1. θ-Al$_{2}$Cu: N12-SX N(E) within ~0.2 eV of E$_{F}$ 0.277 states/eV per atom
2. tetragonal Ta$_{4}$FeCu$_{3}$ [P4/mmm], on the lattice of Zr4FeCu3: r²SCAN N(E) within ~0.2 eV of E$_{F}$ 0.829 states/eV per atom, spin polarization near the Fermi level 18.52 %, Voigt–Reuss–Hill shear modulus 16.57 GPa, Young's modulus (Voigt–Reuss–Hill average) 46.95 GPa, elastic stiffness c11 112.5 GPa, elastic stiffness c12 86.33 GPa
3. monoclinic ZrTi$_{2}$PtSi$_{4}$ [Pm], +1.6% biaxial strain in the (001) plane: HSE06 N(E) within ~0.2 eV of E$_{F}$ 0.269 states/eV per atom
4. B20 chromium monosilicide: MS2 N(E) within ~0.2 eV of E$_{F}$ 0.910 states/eV per atom
5. tetragonal BaCaSb [P4/nmm]: LDA (VWN) N(E) within ~0.2 eV of E$_{F}$ 1.619 states/eV per atom
6. tetragonal LuHfIn [P4/nmm]: PBEsol N(E) within ~0.2 eV of E$_{F}$ 0.836 states/eV per atom
7. orthorhombic ScZr$_{4}$In [Cmmm]: r²SCAN N(E) within ~0.2 eV of E$_{F}$ 1.052 states/eV per atom
8. tetragonal La$_{2}$Li$_{3}$AlSn$_{4}$ [P-4m2], on the lattice of La2Ag3AlSn4: HSE06 N(E) within ~0.2 eV of E$_{F}$ 0.102 states/eV per atom
9. tetragonal MgY$_{2}$ [I4/mmm]: LDA (VWN) N(E) within ~0.2 eV of E$_{F}$ 1.504 states/eV per atom, mean Fermi velocity ⟨v$_{F}$⟩ 1.960 10⁵ m/s
10. orthorhombic LaCdAg$_{3}$Si$_{2}$ [Amm2]: vdW-DF-C09 (remark: doubtful: the k-mesh, or the interpolation on it, may be too coarse) N(E) within ~0.2 eV of E$_{F}$ 0.329 states/eV per atom
11. hexagonal Ti$_{3}$Co$_{2}$Au$_{3}$ [P-62m], +3.38% shear strain between [11-20] and [0001]: PBEsol N(E) within ~0.2 eV of E$_{F}$ 0.757 states/eV per atom, energy relative to the unstrained structure 3.259 meV per atom, stress in shear 2.115 GPa
12. MoReSe$_{4}$, two-dimensional structure, +1% uniaxial strain along a shortest lattice vector, other dimensions held: r2SCAN+SOC N(E) within ~0.2 eV of E$_{F}$ 0.555 states/eV per atom